Q: What does RPBE//rev-vdW-DF2 give for CH₃CHOH(ads) on F-precovered Rh(111) with an F areal density of 9.9 × 10^14 cm⁻² (in-plane cell area 1.01 nm²) (remark: the same calculation in rev-vdW-DF2 missed its lab check on clean surfaces; includes a transfer of charge that depends on the cell, and is probably overstated)?
A: The energy of formation from CH₄(g), H₂O(g) and H₂(g) is 0.79 eV.

Task: estimate the optB88-vdW//rev-vdW-DF2 result for BH2 adsorbed on Mo(321) precovered with 7.2 Br per nm² (1.11 nm² cell) (remark: the same calculation in rev-vdW-DF2 missed its lab check on clean surfaces).
Answer: E_f (vs. BH₃(g), H₂(g)) -1.94 eV and coverage-induced change in adsorption energy from the clean surface (positive if weaker) 0.60 eV

Task: estimate the r2SCAN+rVV10//rev-vdW-DF2 result for H on hfac-precovered Ir(111) (2.5 hfac nm⁻²) (1.61 nm² cell, hfac: hexafluoroacetylacetonate) (remark: the same calculation in rev-vdW-DF2 missed its lab check on clean surfaces).
Answer: formation energy referenced to gas-phase H₂ -0.58 eV

Q: What does optB88-vdW//rev-vdW-DF2 give for CH₃CHOH adsorbed on Ru(0001) with a precoverage of 2.9 PF₃ nm⁻² (in-plane cell area 1.02 nm²) (remark: the same calculation in rev-vdW-DF2 missed its lab check on clean surfaces)?
A: The energy of formation from CH₄(g), H₂O(g) and H₂(g) is 1.12 eV and the coverage-induced change in adsorption energy from the clean surface (positive if weaker) is -0.14 eV.

Q: What does optB88-vdW//rev-vdW-DF2 give for Ni(CH2CHCH2)(CH2CHCH) adsorbed on Al-terminated NiAl(100) (remark: the same calculation in rev-vdW-DF2 missed its lab check)?
A: The ΔEf (vs. Ni(s), CH₄(g), H₂(g)) is 3.27 eV.

Q: What does r²SCAN give for near-interface O interstitial in Al₂O₃/Ge(001) (1.5 Å into the Ge from interface 2, the lower (001) face of Ge against Al2O3, bonded to 2 Ge at charge 0, bonded to 1 Al + 2 Ge at charge -2, Fermi level at the VBM of Ge, against O2 molecules) (remark: one site in one model; not converged with the cell's size; not checked against measurements)?
A: The defect formation energy in charge state 0 is -2.48 eV and the defect formation energy in charge state -1 is -1.54 eV.

Q: What does r²SCAN give for C interstitial near the 4H-SiC(112̄0)/nitrided SiO₂ interface (0.9 Å into the 4H-SiC from interface 2, bonded to 1 O at charge +2, bonded to 1 N + 3 Si at charge -2, Fermi level at the VBM of 4H-SiC, against graphite) (remark: one site in one model; not converged with the cell's size; its depth differs with its charge; not checked against measurements)?
A: The defect formation energy in charge state +2 is 4.48 eV.

Task: estimate the r2SCAN+rVV10//rev-vdW-DF2 result for the CH₂CHCC adsorbate on the Al/Ru-terminated RuAl(110) facet (remark: the same calculation in rev-vdW-DF2 missed its lab check; the slab's lower magnetic state isn't used).
Answer: E_f (vs. CH₄(g), H₂(g)) 4.50 eV

Q: What does RPBE//rev-vdW-DF2 give for a SiHCl₂ surface species on NiSi(010) with Ni and Si in the outermost layer (axis lengths b < a < c) (remark: the same calculation in rev-vdW-DF2 missed its lab check; some starts fell apart, so it may be short-lived)?
A: The energy of formation from HCl(g), SiH₄(g) and H₂(g) is -1.53 eV.

Q: What does r2SCAN+rVV10//rev-vdW-DF2 give for AlCl₂(ads) on (Al,Ir)-terminated IrAl(110) with F preadsorbed at 11.7 nm⁻² (in-plane cell area 1.02 nm²) (remark: the same calculation in rev-vdW-DF2 missed its lab check on clean surfaces; the surface itself rearranges; an adsorbed state may be short-lived; the layer has a lower arrangement that the search missed; may include a further rebuilding of the surface)?
A: The ΔEf (vs. Al(s), HCl(g), H₂(g)) is -5.27 eV.

Task: estimate the HISS result for an O vacancy near the interface of a Hf₀.₅Zr₀.₅O₂ and SiO₂ bilayer on Si(001), Hf₀.₅Zr₀.₅O₂ outermost (2.2 Å into the amorphous SiO2 from interface 4, the lower (001) face of Si against SiO2, at a site bonded to 2 Si, Fermi level at the VBM of Si, against O2 molecules) (remark: one site in one model; not checked against measurements).
Answer: defect formation energy in charge state +1 5.63 eV and defect formation energy in charge state 0 5.50 eV

Task: estimate the RPBE//rev-vdW-DF2 result for CH₂CH on the (101) face of Al/Cu-terminated θ-CuAl₂ (remark: the same calculation in rev-vdW-DF2 missed its lab check).
Answer: E_f (vs. CH₄(g), H₂(g)) 2.64 eV

Task: estimate the HSE result for interstitial F near the interface of amorphous HfO2 on amorphous InGaZn4O7 (4.6 Å into the amorphous HfO2 from interface 1, bonded to 2 Hf at charge +1, bonded to 3 Hf at charge -1, Fermi level at the VBM of amorphous InGaZn4O7, against F2 molecules) (remark: one site in one model; not checked against measurements).
Answer: defect formation energy in charge state -1 -0.12 eV

Task: estimate the RPBE//rev-vdW-DF2 result for SiH₃ on the N(CH₃)₂-modified TaSi₂(101̄2) slab (silicon termination, initial N(CH₃)₂ surface density 3.9 per nm²) (in-plane cell area 1.53 nm²) (remark: the same calculation in rev-vdW-DF2 missed its lab check on clean surfaces; the surface itself rearranges; the layer rearranges into a higher form than its reference, and a lower one may exist).
Answer: E_f (vs. SiH₄(g), H₂(g)) 0.29 eV and coverage-induced change in adsorption energy from the clean surface (positive if weaker) 0.66 eV

Q: What does rev-vdW-DF2 give for Al(N(CH3)2)(dmap) adsorbed on Al-terminated Ni2Al3(10-11) (dmap: 1-dimethylamino-2-propoxide) (remark: this method missed its lab check)?
A: The ΔE_form, energy zero set by solid Al and CH₄, H₂O, NH₃ and H₂ gases is 2.45 eV.

Q: What does r2SCAN+rVV10//rev-vdW-DF2 give for Al(CH₃)Br* on Al-terminated D0₂₃ (tI16) ZrAl₃(110) (remark: the same calculation in rev-vdW-DF2 missed its lab check)?
A: The ΔE_form (ref. Al(s), HBr(g), CH₄(g), H₂(g)) is -1.73 eV.